Relaxed structures from a DFT study of a Ga dangling bond (backed by two Sb and one O) near the interface of Al2O3 on Ga-terminated GaSb(001)

They can include metastable forms and reference structures, such as a clean host or a free molecule. Learned potentials proposed many of the starting structures, and made any amorphous part.

A periodic cell (Al124Ga96H3O208Sb80, charge +1), relaxed in HSE06:
511
Lattice="12.2634 12.2634 0 -12.2634 12.2634 0 -0.6517 0.1208 28.6474" pbc="T T T"
Ga 0.96 2.998 0.037
O -3.147 8.473 0.018
Ga -9.741 12.247 0.005
Ga 0.964 15.261 0.035
O -3.155 20.722 0.008
Ga 2.76 6.546 0.323
Ga 5.934 15.026 0.349
Ga 2.755 18.805 0.33
Ga 0.244 8.509 0.357
Ga -4.954 9.137 0.389
Ga 7.3 9.128 0.377
Ga -6.326 15.031 0.35
Ga 0.239 20.768 0.36
Ga -3.777 6.589 0.502
Ga -3.781 18.847 0.489
H 7.174 7.548 1.085
H -5.081 7.557 1.1
Sb -1.527 1.868 1.399
Sb -1.525 14.131 1.398
Sb -7.706 7.951 1.668
Sb 4.557 7.957 1.662
Sb 1.376 10.556 1.754
Sb -4.274 11.122 1.815
Sb 7.986 11.114 1.801
Sb -8.03 13.631 1.756
Sb 4.232 13.626 1.75
Sb -4.836 16.73 1.816
Sb 7.426 16.728 1.817
Sb 1.375 22.816 1.76
Sb 1.635 4.694 1.894
Sb -1.596 7.371 1.916
Sb 1.633 16.954 1.896
Sb -1.599 19.628 1.914
Ga -0.309 12.217 3.042
Ga 11.954 12.218 3.045
Ga -3.096 3.055 3.241
Ga 5.794 6.151 3.202
Ga -6.264 12.14 3.213
Ga 6.002 12.138 3.205
Ga -3.093 15.319 3.24
Ga 5.794 18.408 3.208
Ga -3.112 9.195 3.287
Ga -3.111 21.458 3.278
Ga 2.993 9.157 3.357
Ga -9.241 15.281 3.419
Ga 3.027 15.28 3.414
Ga 2.994 21.417 3.361
Ga -0.091 5.967 3.485
Ga -0.09 18.231 3.485
Sb 1.3 1.46 4.721
Sb -4.749 7.61 4.727
Sb 1.307 13.723 4.713
Sb -4.706 13.756 4.714
Sb 7.556 13.752 4.712
Sb -4.746 19.875 4.721
Sb -1.626 10.731 4.827
Sb -1.63 22.994 4.824
Sb -1.668 4.491 4.947
Sb 1.462 7.614 4.865
Sb -7.767 10.702 4.869
Sb 4.498 10.704 4.863
Sb -1.662 16.752 4.946
Sb 4.508 16.847 4.904
Sb -7.756 16.855 4.901
Sb 1.463 19.876 4.868
Ga -3.225 6.143 6.335
Ga -0.061 9.204 6.318
Ga -9.351 12.252 6.301
Ga -3.202 12.256 6.314
Ga 2.917 12.257 6.297
Ga 9.058 12.254 6.315
Ga -6.159 15.297 6.302
Ga 6.098 15.283 6.307
Ga -3.216 18.41 6.326
Ga -0.064 21.468 6.316
Ga -0.117 2.954 6.427
Ga 2.957 6.094 6.418
Ga -6.22 9.128 6.363
Ga 6.048 9.133 6.355
Ga -0.102 15.218 6.421
Ga 2.958 18.353 6.419
Sb -1.61 7.669 7.816
Sb -7.767 13.799 7.795
Sb 4.499 13.785 7.809
Sb -1.609 19.934 7.816
Sb 1.42 4.557 7.922
Sb 4.495 7.617 7.933
Sb -10.833 10.706 7.887
Sb -4.69 10.712 7.877
Sb 1.433 10.713 7.88
Sb 7.571 10.711 7.878
Sb -1.676 13.725 7.937
Sb 10.569 13.729 7.947
Sb -4.686 16.824 7.871
Sb 1.431 16.815 7.924
Sb 7.556 16.822 7.875
Sb 4.492 19.872 7.943
Ga -0.121 6.142 9.405
Ga -3.095 9.196 9.362
Ga 2.919 9.159 9.42
Ga -12.364 12.22 9.433
Ga -0.097 12.215 9.44
Ga -6.25 12.284 9.355
Ga 6.012 12.264 9.376
Ga -9.254 15.291 9.393
Ga -3.163 15.338 9.442
Ga 3.013 15.283 9.405
Ga -6.232 18.302 9.415
Ga 6.002 18.277 9.439
Ga -0.107 18.413 9.396
Ga 2.907 21.402 9.435
Ga -3.091 21.467 9.361
Ga -3.211 3.059 9.454
Sb -4.606 7.573 10.783
Sb -7.809 10.748 10.832
Sb -4.592 19.845 10.793
Sb -1.66 4.629 10.935
Sb 4.46 10.724 10.863
Sb -10.814 13.797 10.913
Sb 1.455 13.78 10.916
Sb -1.608 16.889 10.938
Sb 1.375 7.655 11.03
Sb -1.601 10.685 11.005
Sb -4.737 13.826 10.971
Sb 7.48 13.825 11.007
Sb 4.508 16.736 11.048
Sb -7.735 16.76 11.007
Sb -1.594 22.958 11.002
Sb 1.382 19.888 11.056
Ga 6.113 9.144 12.15
Ga -6.174 9.153 12.104
Ga -0.084 3.112 12.401
Ga -9.287 12.264 12.431
Ga -3.133 12.312 12.431
Ga 2.977 12.254 12.441
Ga 9.128 12.317 12.418
Ga -0.028 15.385 12.424
Ga -3.202 6.121 12.495
Ga 2.983 6.073 12.453
Ga 2.932 18.268 12.528
Ga -3.117 18.43 12.473
Ga -0.134 9.188 12.667
Ga -6.193 15.316 12.668
Ga -0.108 21.474 12.652
Ga 5.964 15.23 12.758
Sb -7.537 7.58 13.661
Sb 4.739 7.571 13.727
Sb -4.789 10.687 13.695
Sb 7.482 10.715 13.709
Sb -1.578 13.875 13.933
Sb -1.592 1.602 13.959
Sb 1.354 4.673 14.045
Sb -4.635 4.63 14.146
Sb -10.772 10.829 14.091
Sb 1.476 10.806 14.077
Sb -7.768 13.651 14.127
Sb -4.537 16.923 14.117
Sb -1.858 7.703 14.194
Sb 4.311 13.631 14.242
Sb 1.43 16.748 14.177
Sb -1.79 19.995 14.198
Ga -8.81 9.323 15.074
Ga 3.424 9.318 15.108
Ga -9.846 14.84 15.204
Ga -6.5 11.655 15.422
Ga 5.735 11.685 15.411
Ga -3.797 9.09 15.505
Ga 8.541 9.151 15.493
Ga 0.082 12.611 15.522
Ga -12.107 12.69 15.542
Ga -0.379 18.193 15.524
Ga -5.802 18.793 15.532
Ga -2.782 3.336 15.583
Ga -0.472 5.948 15.581
Ga -5.973 6.458 15.587
Ga -2.734 15.594 15.586
Ga 2.441 14.791 15.851
O 2.356 7.924 16.012
O 2.42 20.201 16.032
O -7.416 10.125 16.104
O 4.851 10.115 16.094
O -1.431 4.521 16.339
O 4.115 5.432 16.295
O -5.315 8.197 16.25
O 7.027 8.243 16.25
O -10.896 13.855 16.257
O -6.323 15.2 16.334
O 5.996 15.201 16.346
O -1.458 16.858 16.315
O 4.448 17.909 16.326
O -0.366 9.456 16.378
O -0.302 21.756 16.4
O -5.282 12.373 16.644
O 6.996 12.361 16.639
O 1.156 13.658 16.581
Al 0.861 8.367 16.844
Al 0.907 20.635 16.843
O -3.225 10.301 16.915
O 9.105 10.361 16.909
Al 3.347 6.793 16.996
O -3.514 14.632 16.977
O 8.778 14.62 17.011
H 3.194 15.483 17.002
Al -6.991 16.611 17.04
Al 3.419 19.107 17.037
O -0.929 12.187 17.078
O 11.475 12.23 17.137
Al -5.216 14.103 17.111
Al 7.07 14.08 17.12
Al 5.408 16.608 17.125
O 0.324 6.714 17.184
Al -1.467 10.517 17.175
O 0.362 18.99 17.167
Al -1.403 22.829 17.177
O -5.553 5.551 17.327
O -5.756 17.898 17.276
Al -6.461 8.998 17.418
Al 5.788 8.996 17.385
O 4.251 8.15 17.789
Al -0.727 4.136 17.917
O -7.997 8.198 17.869
Al 7.864 11.25 17.941
Al -4.407 11.254 17.947
O -1.014 14.759 17.87
Al -0.76 16.453 17.892
O -0.974 2.44 17.999
O -6.052 10.545 18.262
O 6.217 10.533 18.251
O 1.575 8.951 18.376
Al 0.093 13.294 18.359
O 1.599 21.212 18.396
O 0.976 4.299 18.492
O -3.173 6.878 18.52
Al -2.549 14.022 18.49
Al 9.69 14.026 18.53
O 0.94 16.572 18.483
O -3.263 19.076 18.488
Al -0.018 0.942 18.633
O 2.703 6.293 18.626
Al -4.797 6.426 18.635
O -7.842 16.063 18.556
O 2.744 18.494 18.583
Al -4.898 18.673 18.613
O -3.747 12.651 18.75
O 4.583 16.13 18.657
O 1.121 11.763 18.826
O 8.52 12.64 18.771
O -5.859 14.146 18.763
O 6.421 14.126 18.768
Al 0.773 6.088 18.876
O -5.687 7.964 18.889
O 6.526 7.963 18.879
O -1.124 10.15 18.877
O -11.16 11.739 18.916
O -8.221 12.742 18.913
O 4.054 12.739 18.904
Al 0.792 18.359 18.861
O -1.122 22.433 18.886
O -1.032 17.755 19.044
O -1.031 5.43 19.07
Al 3.187 8.667 19.109
Al -9.064 8.729 19.158
Al 0.608 10.174 19.201
Al -7.526 14.382 19.18
Al 4.755 14.385 19.185
Al 0.602 22.396 19.229
O -10.799 14.009 19.443
O 1.506 14.046 19.395
Al 3.629 5.037 19.543
Al -7.124 11.32 19.496
Al 5.13 11.305 19.477
O 8.34 10.097 19.634
O 3.582 10.322 19.649
Al 3.68 17.324 19.579
O -3.915 10.118 19.651
O -8.695 10.379 19.694
Al -9.798 12.511 19.736
Al 2.452 12.54 19.693
O -3.463 14.997 19.685
O 8.814 14.98 19.747
Al -2.133 18.886 19.732
Al -2.055 6.638 19.769
O -1.282 13.351 19.753
O -1.349 1.015 19.867
Al 1.137 3.364 19.99
Al 1.149 15.639 19.97
O -4.879 5.423 20.141
Al -2.282 9.905 20.139
Al -4.663 13.583 20.108
Al 7.582 13.569 20.134
O -4.943 17.651 20.101
Al -2.292 22.164 20.133
Al -5.22 9.028 20.18
Al 7.02 9.021 20.162
O 0.689 7.009 20.342
O 0.778 19.256 20.343
O -2.111 20.494 20.546
O -2.108 8.247 20.592
O 2.592 16.454 20.648
O 2.572 4.184 20.661
O 4.707 5.914 20.657
O -6.179 12.461 20.676
O 6.083 12.451 20.671
O 4.733 18.222 20.691
O -6.484 10.069 20.772
O 5.769 10.064 20.768
O 3.231 8.24 20.898
O 0.815 9.747 20.853
O -8.099 14.467 20.852
O 4.162 14.454 20.852
O 3.262 20.54 20.932
O 0.811 21.986 20.879
Al -4.251 3.9 20.994
Al -4.238 16.15 20.959
O -0.105 3.552 21.205
O -0.085 15.832 21.192
Al -2.036 1.829 21.339
Al -1.971 14.085 21.262
O -5.391 14.86 21.274
O 6.857 14.864 21.278
O -9.625 11.809 21.428
O 2.644 11.804 21.375
O -3.425 12.975 21.448
O 8.794 12.966 21.505
O -1.927 18.326 21.523
Al -5.846 18.388 21.535
O -1.892 6.073 21.558
Al -5.824 6.152 21.555
O 7.128 7.882 21.642
Al -8.937 10.115 21.603
Al 3.329 10.1 21.555
O -5.118 7.903 21.666
Al 1.297 7.989 21.657
O -1.758 10.617 21.726
Al 1.303 20.239 21.68
O -1.772 22.851 21.732
O -2.718 15.721 21.849
O -2.741 3.474 21.907
Al 3.794 6.833 21.874
Al 3.821 19.133 21.909
Al -1.351 4.497 22.007
Al -6.764 14.089 21.95
Al 5.489 14.089 21.959
Al -1.348 16.761 21.981
Al -6.092 11.285 22.075
Al 6.16 11.28 22.068
Al -9.231 15.385 22.072
Al 3.036 15.387 22.06
Al -1.757 7.699 22.209
O -10.515 14.13 22.236
O 1.757 14.131 22.218
Al -1.772 19.948 22.174
Al -0.076 10.197 22.3
Al -0.084 22.44 22.323
O -4.984 4.895 22.492
Al -3.062 11.628 22.462
Al 9.188 11.597 22.479
O -4.958 17.16 22.466
O -4.488 10.532 22.571
O 7.759 10.511 22.564
O 2.26 6.638 22.692
O -0.235 8.407 22.7
O -0.9 13.861 22.713
O 2.282 18.914 22.713
O -0.251 20.64 22.694
O -0.928 1.607 22.758
O 2.157 9.348 22.825
O 4.623 10.62 22.836
Al 1.977 12.542 22.822
O -7.628 10.622 22.854
Al -10.302 12.549 22.866
O 2.142 21.615 22.853
O 5.149 6.539 22.976
O 5.17 18.837 23.01
Al 0.433 2.862 23.092
Al -4.579 8.817 23.137
Al 7.667 8.795 23.119
O -6.137 12.878 23.125
O 6.116 12.872 23.124
Al 0.437 15.129 23.068
O -7.78 15.088 23.163
O 4.48 15.092 23.163
O 1.956 3.964 23.291
O -11.777 11.58 23.296
O 0.504 11.586 23.281
O 1.959 16.229 23.279
O -2.995 20.261 23.43
O -2.985 8.008 23.457
O -0.654 4.302 23.584
O -0.658 16.571 23.562
O -2.393 12.146 23.967
O 9.874 12.105 23.978
Al -4.463 16.682 24.045
Al -4.471 4.417 24.064
Al 2.061 5.512 24.11
O -8.987 12.732 24.093
O 3.274 12.73 24.07
Al 2.066 17.767 24.109
Al -0.678 0.478 24.186
Al -0.669 12.752 24.162
Al -8.025 11.263 24.432
Al 4.23 11.259 24.415
Al 1.933 9.111 24.537
O -3.1 5.336 24.615
Al 5.074 5.894 24.609
Al -5.332 13.54 24.58
Al 6.923 13.535 24.579
Al -8.273 14.298 24.642
Al 3.98 14.294 24.635
O -4.218 14.983 24.592
O 8.037 14.979 24.603
O -3.092 17.601 24.6
Al 5.078 18.168 24.629
Al 1.935 21.381 24.565
O -5.361 9.027 24.683
O 6.897 9.013 24.671
O 0.523 1.797 24.77
O 0.508 14.079 24.758
Al -2.777 19.275 24.939
Al -2.78 7.007 24.957
O 3.566 5.14 25.058
O -5.82 17.177 25.134
O 3.567 17.408 25.063
Al -0.926 4.974 25.194
O -9.272 10.331 25.205
O 2.983 10.327 25.188
O -4.635 12.102 25.2
O 7.624 12.096 25.194
Al -0.93 17.241 25.174
O 6.442 17.181 25.156
O 0.802 5.601 25.326
O 2.312 7.568 25.299
O 0.8 17.865 25.315
O 2.309 19.841 25.327
O 0.393 9.121 25.416
O 0.384 21.392 25.42
O -6.816 13.88 25.54
O 5.437 13.874 25.535
O -1.192 6.782 25.577
O -1.191 19.05 25.567
Al -2.853 12.012 25.727
Al 9.401 12.004 25.736
O -7.123 7.233 25.775
O 5.141 7.225 25.752
Al -5.25 10.476 25.819
Al 7.005 10.466 25.808
O -6.903 11.301 25.801
O 5.352 11.294 25.787
O -0.972 11.82 25.807
O -0.979 24.09 25.831
O -9.262 14.912 25.908
O 2.993 14.913 25.9
Al 0.511 7.296 26.046
Al 0.51 19.556 26.047
Al -3.099 2.952 26.108
Al -3.092 15.218 26.098
O -1.545 3.694 26.201
O -3.651 7.833 26.167
O -1.541 15.963 26.189
O -3.65 20.094 26.152
Al 1.297 2.318 26.282
Al -5.494 7.807 26.314
Al 6.769 7.8 26.297
Al 1.286 14.591 26.271
Al -0.139 10.447 26.497
O -3.5 10.522 26.463
O 8.751 10.515 26.465
Al -0.142 22.713 26.511
Al 3.58 7.482 26.568
Al 3.58 19.751 26.591
Al 3.177 4.365 26.738
O -3.07 13.539 26.694
O 9.183 13.533 26.698
Al 3.176 16.628 26.741
Al -7.091 12.736 26.926
Al 5.168 12.728 26.918
Al -9.247 10.488 26.982
Al 3.013 10.482 26.965
Al -5.708 16.916 26.95
Al 6.555 16.92 26.968
O -5.821 9.319 27.171
O 6.434 9.308 27.158
O -4.38 15.755 27.238
Al -2.97 21.34 27.248
O 1.414 3.841 27.258
Al -2.967 9.085 27.253
O -10.926 10.959 27.308
O 1.337 10.957 27.301
O 7.881 15.754 27.25
O 1.413 16.108 27.257
O -7.335 16.258 27.436
O 4.925 16.257 27.442
O -5.293 18.581 27.434
O 3.104 6.034 27.496
O -5.293 6.323 27.451
O -8.789 8.935 27.49
O 3.471 8.927 27.47
O -1.256 9.46 27.506
O -8.633 12.086 27.548
O 3.627 12.079 27.538
O 3.104 18.296 27.506
O -1.262 21.724 27.512
O -11.402 13.732 27.815
O 0.858 13.733 27.804
O 0.679 7.461 27.882
O 0.674 19.721 27.885
O 6.231 13.549 28.102
O -6.027 13.557 28.108
Ga -4.157 13.958 28.246
Ga 8.099 13.95 28.253
Ga 1.87 12.366 28.637
